According to HSE06 with spin–orbit coupling, YRh3Si2 in P6/mmm, No. 191 has a undoped conductivity over relaxation time (a, 300 K) of 180 ×10¹⁸ per Ω m s, a undoped conductivity over relaxation time (a, 600 K) of 180 ×10¹⁸ per Ω m s, a undoped conductivity over relaxation time (a, 900 K) of 190 ×10¹⁸ per Ω m s, a undoped conductivity over relaxation time (c, 300 K) of 1500 ×10¹⁸ per Ω m s, a undoped conductivity over relaxation time (c, 600 K) of 1500 ×10¹⁸ per Ω m s and a undoped conductivity over relaxation time (c, 900 K) of 1500 ×10¹⁸ per Ω m s.
At the HSE06 with spin–orbit coupling level, Be2SnGeP4 in I-4 shows a undoped conductivity over relaxation time (a, 900 K) of 0.00048 ×10¹⁸ per Ω m s and a undoped conductivity over relaxation time (c, 900 K) of 0.00028 ×10¹⁸ per Ω m s.
According to HSE06 with spin–orbit coupling, CuInTiS4 in Imma, No. 74 has a undoped conductivity over relaxation time (300 K) of 2.1e-05 ×10¹⁸ per Ω m s, a undoped conductivity over relaxation time (600 K) of 0.016 ×10¹⁸ per Ω m s and a undoped conductivity over relaxation time (900 K) of 0.21 ×10¹⁸ per Ω m s.
At the r2SCAN with spin–orbit coupling level, Li2AgSn2 in I41/amd, No. 141 (remark: The undoped crystal's own electrons and holes change the coefficient by 10 μV/K or more up to 10²¹ per cm³ at 300 K, up to 10²¹ at 600 K and up to 10²¹ at 900 K, and the second set's often at heavier doping and lower temperature too. Those values hang on the overlap, and on giving electrons and holes the same relaxation time. r2SCAN can close a real gap) shows a undoped conductivity over relaxation time (300 K) of 380 ×10¹⁸ per Ω m s, a undoped conductivity over relaxation time (600 K) of 380 ×10¹⁸ per Ω m s and a undoped conductivity over relaxation time (900 K) of 380 ×10¹⁸ per Ω m s.
According to HSE06 with spin–orbit coupling, Bi2TeSe2 in R3m, No. 160 has a undoped conductivity over relaxation time (a, 300 K) of 0.33 ×10¹⁸ per Ω m s, a undoped conductivity over relaxation time (a, 600 K) of 1.4 ×10¹⁸ per Ω m s, a undoped conductivity over relaxation time (a, 900 K) of 3.4 ×10¹⁸ per Ω m s, a undoped conductivity over relaxation time (c, 300 K) of 0.094 ×10¹⁸ per Ω m s, a undoped conductivity over relaxation time (c, 600 K) of 0.34 ×10¹⁸ per Ω m s and a undoped conductivity over relaxation time (c, 900 K) of 0.77 ×10¹⁸ per Ω m s.
At the r2SCAN with spin–orbit coupling level, Ag3PO4 in C2/c, No. 15 (remark: The undoped crystal's own electrons and holes change the coefficient by 10 μV/K or more up to 10¹⁸ per cm³ at 600 K and up to 10¹⁹ at 900 K, and the second set's often at heavier doping and lower temperature too. Those values, of which some even have their sign reversed, hang on the gap, and on giving electrons and holes the same relaxation time. r2SCAN usually makes a gap too narrow. HSE06 gives these bands a gap of 1.76 eV) shows a undoped conductivity over relaxation time (600 K) of 0.0047 ×10¹⁸ per Ω m s and a undoped conductivity over relaxation time (900 K) of 0.097 ×10¹⁸ per Ω m s.
According to r2SCAN with spin–orbit coupling, LiSr2Ge3 in Fmmm (remark: The undoped crystal's own electrons and holes change the coefficient by 10 μV/K or more up to 10²⁰ per cm³ at 300 K, up to 10²¹ at 600 K and up to 10²¹ at 900 K, and the second set's often at heavier doping and lower temperature too. Those values, of which some even have their sign reversed, hang on the overlap, and on giving electrons and holes the same relaxation time. r2SCAN can close a real gap. HSE06 gives these bands no gap) has a undoped conductivity over relaxation time (c, 300 K) of 26 ×10¹⁸ per Ω m s, a undoped conductivity over relaxation time (c, 600 K) of 26 ×10¹⁸ per Ω m s and a undoped conductivity over relaxation time (c, 900 K) of 27 ×10¹⁸ per Ω m s.
According to r2SCAN with spin–orbit coupling, AgInGa4Te8 in C2, No. 5 (remark: The undoped crystal's own electrons and holes change the coefficient by 10 μV/K or more up to 10¹⁸ per cm³ at 600 K and up to 10¹⁹ at 900 K, and the second set's often at heavier doping and lower temperature too. Those values, of which some even have their sign reversed, hang on the gap, and on giving electrons and holes the same relaxation time. r2SCAN usually makes a gap too narrow. HSE06 gives these bands a gap of 0.75 eV) has a undoped conductivity over relaxation time (best conducting, 300 K) of 0.00031 ×10¹⁸ per Ω m s, a undoped conductivity over relaxation time (best conducting, 600 K) of 0.060 ×10¹⁸ per Ω m s, a undoped conductivity over relaxation time (best conducting, 900 K) of 0.47 ×10¹⁸ per Ω m s, a undoped conductivity over relaxation time (second, 300 K) of 0.00027 ×10¹⁸ per Ω m s, a undoped conductivity over relaxation time (second, 600 K) of 0.056 ×10¹⁸ per Ω m s and a undoped conductivity over relaxation time (second, 900 K) of 0.45 ×10¹⁸ per Ω m s.
According to HSE06 with spin–orbit coupling, CuS2F in C2221, No. 20 has a undoped conductivity over relaxation time (300 K) of 60 ×10¹⁸ per Ω m s, a undoped conductivity over relaxation time (600 K) of 61 ×10¹⁸ per Ω m s and a undoped conductivity over relaxation time (900 K) of 63 ×10¹⁸ per Ω m s.
According to r2SCAN with spin–orbit coupling, Ag5(PO4)F2 in Amm2, No. 38 (remark: The undoped crystal's own electrons and holes change the coefficient by 10 μV/K or more up to 10¹⁸ per cm³ at 300 K, up to 10¹⁹ at 600 K and up to 10²⁰ at 900 K, and the second set's often at heavier doping and lower temperature too. Those values, of which some even have their sign reversed, hang on the gap, and on giving electrons and holes the same relaxation time. r2SCAN usually makes a gap too narrow. HSE06 gives these bands a gap of 1.47 eV) has a undoped conductivity over relaxation time (300 K) of 0.0033 ×10¹⁸ per Ω m s, a undoped conductivity over relaxation time (600 K) of 0.27 ×10¹⁸ per Ω m s and a undoped conductivity over relaxation time (900 K) of 1.4 ×10¹⁸ per Ω m s.
At the r2SCAN with spin–orbit coupling level, LaMgCuP2 in P3m1, No. 156 (remark: The undoped crystal's own electrons and holes change the coefficient by 10 μV/K or more up to 10¹⁸ per cm³ at 600 K and up to 10¹⁹ at 900 K, and the second set's often at heavier doping and lower temperature too. Those values hang on the gap, and on giving electrons and holes the same relaxation time. r2SCAN usually makes a gap too narrow. HSE06 gives these bands a gap of 1.03 eV) shows a undoped conductivity over relaxation time (a, 600 K) of 0.011 ×10¹⁸ per Ω m s, a undoped conductivity over relaxation time (a, 900 K) of 0.21 ×10¹⁸ per Ω m s, a undoped conductivity over relaxation time (c, 600 K) of 0.0068 ×10¹⁸ per Ω m s and a undoped conductivity over relaxation time (c, 900 K) of 0.12 ×10¹⁸ per Ω m s.
According to r2SCAN with spin–orbit coupling, Sr2WN3 in P-1, No. 2 (remark: The undoped crystal's own electrons and holes change the coefficient by 10 μV/K or more up to 10¹⁹ per cm³ at 900 K, and the second set's often at heavier doping and lower temperature too. Those values, of which some even have their sign reversed, hang on the gap, and on giving electrons and holes the same relaxation time. r2SCAN usually makes a gap too narrow. HSE06 gives these bands a gap of 1.71 eV) has a undoped conductivity over relaxation time (600 K) of 0.00021 ×10¹⁸ per Ω m s and a undoped conductivity over relaxation time (900 K) of 0.014 ×10¹⁸ per Ω m s.
According to HSE06 with spin–orbit coupling, orthorhombic PdS2 has a undoped conductivity over relaxation time (600 K) of 0.0024 ×10¹⁸ per Ω m s and a undoped conductivity over relaxation time (900 K) of 0.066 ×10¹⁸ per Ω m s.
At the r2SCAN with spin–orbit coupling level, SrPdPt2O6 in Cmmm, No. 65 (remark: The undoped crystal's own electrons and holes change the coefficient by 10 μV/K or more up to 10¹⁸ per cm³ at 300 K, up to 10²⁰ at 600 K and up to 10²⁰ at 900 K, and the second set's often at heavier doping and lower temperature too. Those values hang on the gap, and on giving electrons and holes the same relaxation time. r2SCAN usually makes a gap too narrow. HSE06 gives these bands a gap of 1.67 eV) shows a undoped conductivity over relaxation time (300 K) of 0.0021 ×10¹⁸ per Ω m s, a undoped conductivity over relaxation time (600 K) of 0.26 ×10¹⁸ per Ω m s and a undoped conductivity over relaxation time (900 K) of 1.5 ×10¹⁸ per Ω m s.
At the r2SCAN with spin–orbit coupling level, Ca2AgScTe4 in P2/m (remark: The undoped crystal's own electrons and holes change the coefficient by 10 μV/K or more up to 10¹⁹ per cm³ at 600 K and up to 10²⁰ at 900 K, and the second set's often at heavier doping and lower temperature too. Those values, of which some even have their sign reversed, hang on the gap, and on giving electrons and holes the same relaxation time. r2SCAN usually makes a gap too narrow. HSE06 gives these bands a gap of 0.77 eV) shows a undoped conductivity over relaxation time (300 K) of 0.0040 ×10¹⁸ per Ω m s, a undoped conductivity over relaxation time (600 K) of 0.24 ×10¹⁸ per Ω m s and a undoped conductivity over relaxation time (900 K) of 1.2 ×10¹⁸ per Ω m s.
According to HSE06 with spin–orbit coupling, BaCaSn in Pnma has a undoped conductivity over relaxation time (300 K) of 3.7e-05 ×10¹⁸ per Ω m s, a undoped conductivity over relaxation time (600 K) of 0.025 ×10¹⁸ per Ω m s and a undoped conductivity over relaxation time (900 K) of 0.27 ×10¹⁸ per Ω m s.
At the r2SCAN with spin–orbit coupling level, CaZn2N2 in P-3m1, No. 164 shows a undoped conductivity over relaxation time (600 K) of 8.2e-05 ×10¹⁸ per Ω m s and a undoped conductivity over relaxation time (900 K) of 0.0058 ×10¹⁸ per Ω m s.
At the r2SCAN with spin–orbit coupling level, ordered Cd0.5Zn0.5Te in Cm, No. 8 shows a undoped conductivity over relaxation time (best conducting, 600 K) of 2.6e-05 ×10¹⁸ per Ω m s, a undoped conductivity over relaxation time (best conducting, 900 K) of 0.0024 ×10¹⁸ per Ω m s, a undoped conductivity over relaxation time (second, 600 K) of 2.4e-05 ×10¹⁸ per Ω m s, a undoped conductivity over relaxation time (second, 900 K) of 0.0022 ×10¹⁸ per Ω m s, a undoped conductivity over relaxation time (third, 600 K) of 2.1e-05 ×10¹⁸ per Ω m s and a undoped conductivity over relaxation time (third, 900 K) of 0.0020 ×10¹⁸ per Ω m s.
At the r2SCAN with spin–orbit coupling level, GaSe2 in P-1 (remark: The undoped crystal's own electrons and holes change the coefficient by 10 μV/K or more up to 10¹⁸ per cm³ at 600 K and up to 10¹⁹ at 900 K, and the second set's often at heavier doping and lower temperature too. Those values, of which some even have their sign reversed, hang on the gap, and on giving electrons and holes the same relaxation time. r2SCAN usually makes a gap too narrow. HSE06 gives these bands a gap of 1.34 eV) shows a undoped conductivity over relaxation time (best conducting, 600 K) of 0.015 ×10¹⁸ per Ω m s, a undoped conductivity over relaxation time (best conducting, 900 K) of 0.30 ×10¹⁸ per Ω m s, a undoped conductivity over relaxation time (second, 600 K) of 0.0057 ×10¹⁸ per Ω m s, a undoped conductivity over relaxation time (second, 900 K) of 0.097 ×10¹⁸ per Ω m s, a undoped conductivity over relaxation time (third, 600 K) of 0.0022 ×10¹⁸ per Ω m s and a undoped conductivity over relaxation time (third, 900 K) of 0.041 ×10¹⁸ per Ω m s.
At the r2SCAN with spin–orbit coupling level, Cu2InAlSe4 in I-42m, No. 121 (remark: The undoped crystal's own electrons and holes change the coefficient by 10 μV/K or more up to 10¹⁹ per cm³ at 600 K and up to 10¹⁹ at 900 K, and the second set's often at heavier doping and lower temperature too. Those values, of which some even have their sign reversed, hang on the gap, and on giving electrons and holes the same relaxation time. r2SCAN usually makes a gap too narrow. HSE06 gives these bands a gap of 1.14 eV) shows a undoped conductivity over relaxation time (300 K) of 0.00055 ×10¹⁸ per Ω m s, a undoped conductivity over relaxation time (600 K) of 0.086 ×10¹⁸ per Ω m s and a undoped conductivity over relaxation time (900 K) of 0.58 ×10¹⁸ per Ω m s.
At the r2SCAN with spin–orbit coupling level, Nb2PdS6 in C2/m, No. 12 (remark: The undoped crystal's own electrons and holes change the coefficient by 10 μV/K or more up to 10²⁰ per cm³ at 300 K, up to 10²⁰ at 600 K and up to 10²¹ at 900 K, and the second set's often at heavier doping and lower temperature too. Those values, of which some even have their sign reversed, hang on the overlap, and on giving electrons and holes the same relaxation time. r2SCAN can close a real gap. HSE06 gives these bands a gap of 0.01 eV) shows a undoped conductivity over relaxation time (300 K) of 53 ×10¹⁸ per Ω m s, a undoped conductivity over relaxation time (600 K) of 53 ×10¹⁸ per Ω m s and a undoped conductivity over relaxation time (900 K) of 55 ×10¹⁸ per Ω m s.
According to r2SCAN with spin–orbit coupling, BaBi4O6Br2 in I4/mmm, No. 139 (remark: The undoped crystal's own electrons and holes change the coefficient by 10 μV/K or more up to 10²¹ per cm³ at 300 K, up to 10²¹ at 600 K and up to 10²¹ at 900 K, and the second set's often at heavier doping and lower temperature too. Those values, of which some even have their sign reversed, hang on the overlap, and on giving electrons and holes the same relaxation time. r2SCAN can close a real gap. HSE06 gives these bands a gap of 0.05 eV) has a undoped conductivity over relaxation time (a, 300 K) of 34 ×10¹⁸ per Ω m s, a undoped conductivity over relaxation time (a, 600 K) of 36 ×10¹⁸ per Ω m s, a undoped conductivity over relaxation time (a, 900 K) of 39 ×10¹⁸ per Ω m s, a undoped conductivity over relaxation time (c, 300 K) of 0.28 ×10¹⁸ per Ω m s, a undoped conductivity over relaxation time (c, 600 K) of 0.26 ×10¹⁸ per Ω m s and a undoped conductivity over relaxation time (c, 900 K) of 0.22 ×10¹⁸ per Ω m s.
According to HSE06 with spin–orbit coupling, PtAu2F6 in P21/c, No. 14 has a undoped conductivity over relaxation time (900 K) of 0.0015 ×10¹⁸ per Ω m s.
According to r2SCAN with spin–orbit coupling, CuHgInTe3 in Cm, No. 8 (remark: The undoped crystal's own electrons and holes change the coefficient by 10 μV/K or more up to 10¹⁹ per cm³ at 300 K, up to 10¹⁹ at 600 K and up to 10²⁰ at 900 K, and the second set's often at heavier doping and lower temperature too. Those values, of which some even have their sign reversed, hang on the gap, and on giving electrons and holes the same relaxation time. r2SCAN usually makes a gap too narrow. HSE06 gives these bands a gap of 0.34 eV) has a undoped conductivity over relaxation time (300 K) of 0.38 ×10¹⁸ per Ω m s, a undoped conductivity over relaxation time (600 K) of 1.1 ×10¹⁸ per Ω m s and a undoped conductivity over relaxation time (900 K) of 2.2 ×10¹⁸ per Ω m s.
At the HSE06 with spin–orbit coupling level, ZnGeAsP in Cc, No. 9 shows a undoped conductivity over relaxation time (best conducting, 900 K) of 0.00052 ×10¹⁸ per Ω m s, a undoped conductivity over relaxation time (second, 900 K) of 0.00050 ×10¹⁸ per Ω m s and a undoped conductivity over relaxation time (third, 900 K) of 0.00050 ×10¹⁸ per Ω m s.
At the r2SCAN with spin–orbit coupling level, Ge2TeSe in Pm (remark: The undoped crystal's own electrons and holes change the coefficient by 10 μV/K or more up to 10¹⁸ per cm³ at 300 K, up to 10¹⁹ at 600 K and up to 10²⁰ at 900 K, and the second set's often at heavier doping and lower temperature too. Those values hang on the gap, and on giving electrons and holes the same relaxation time. r2SCAN usually makes a gap too narrow. HSE06 gives these bands a gap of 0.11 eV) shows a undoped conductivity over relaxation time (best conducting, 300 K) of 0.45 ×10¹⁸ per Ω m s, a undoped conductivity over relaxation time (best conducting, 600 K) of 2.3 ×10¹⁸ per Ω m s, a undoped conductivity over relaxation time (best conducting, 900 K) of 6.7 ×10¹⁸ per Ω m s, a undoped conductivity over relaxation time (second, 300 K) of 0.40 ×10¹⁸ per Ω m s, a undoped conductivity over relaxation time (second, 600 K) of 1.9 ×10¹⁸ per Ω m s and a undoped conductivity over relaxation time (second, 900 K) of 4.9 ×10¹⁸ per Ω m s.
At the r2SCAN with spin–orbit coupling level, Sr3InP3 in Pnma, No. 62 (remark: The undoped crystal's own electrons and holes change the coefficient by 10 μV/K or more up to 10¹⁸ per cm³ at 900 K, and the second set's often at heavier doping and lower temperature too. Those values hang on the gap, and on giving electrons and holes the same relaxation time. r2SCAN usually makes a gap too narrow. HSE06 gives these bands a gap of 1.42 eV) shows a undoped conductivity over relaxation time (600 K) of 0.00015 ×10¹⁸ per Ω m s and a undoped conductivity over relaxation time (900 K) of 0.0098 ×10¹⁸ per Ω m s.
According to HSE06 with spin–orbit coupling, wurtzite InAs in P63mc, No. 186 has a undoped conductivity over relaxation time (300 K) of 0.00074 ×10¹⁸ per Ω m s, a undoped conductivity over relaxation time (600 K) of 0.073 ×10¹⁸ per Ω m s and a undoped conductivity over relaxation time (900 K) of 0.40 ×10¹⁸ per Ω m s.
At the HSE06 with spin–orbit coupling level, Sc2Rh5GeB2 in P4/mbm shows a undoped conductivity over relaxation time (300 K) of 200 ×10¹⁸ per Ω m s, a undoped conductivity over relaxation time (600 K) of 200 ×10¹⁸ per Ω m s and a undoped conductivity over relaxation time (900 K) of 200 ×10¹⁸ per Ω m s.
At the HSE06 with spin–orbit coupling level, Pt2TeSe3 in C2/m shows a undoped conductivity over relaxation time (third, 300 K) of 0.0097 ×10¹⁸ per Ω m s, a undoped conductivity over relaxation time (third, 600 K) of 0.42 ×10¹⁸ per Ω m s and a undoped conductivity over relaxation time (third, 900 K) of 1.8 ×10¹⁸ per Ω m s.
According to HSE06 with spin–orbit coupling, BaAs2 in Pc, No. 7 has a undoped conductivity over relaxation time (best conducting, 600 K) of 0.0040 ×10¹⁸ per Ω m s, a undoped conductivity over relaxation time (best conducting, 900 K) of 0.098 ×10¹⁸ per Ω m s, a undoped conductivity over relaxation time (second, 600 K) of 0.0020 ×10¹⁸ per Ω m s, a undoped conductivity over relaxation time (second, 900 K) of 0.046 ×10¹⁸ per Ω m s, a undoped conductivity over relaxation time (third, 600 K) of 0.0018 ×10¹⁸ per Ω m s and a undoped conductivity over relaxation time (third, 900 K) of 0.038 ×10¹⁸ per Ω m s.
According to r2SCAN with spin–orbit coupling, Ag2GeTe3 in Cmc21, No. 36 (remark: The undoped crystal's own electrons and holes change the coefficient by 10 μV/K or more up to 10¹⁸ per cm³ at 300 K, up to 10¹⁹ at 600 K and up to 10²⁰ at 900 K, and the second set's often at heavier doping and lower temperature too. Those values, of which some even have their sign reversed, hang on the gap, and on giving electrons and holes the same relaxation time. r2SCAN usually makes a gap too narrow. HSE06 gives these bands a gap of 0.44 eV) has a undoped conductivity over relaxation time (c, 300 K) of 0.12 ×10¹⁸ per Ω m s, a undoped conductivity over relaxation time (c, 600 K) of 0.89 ×10¹⁸ per Ω m s and a undoped conductivity over relaxation time (c, 900 K) of 2.7 ×10¹⁸ per Ω m s.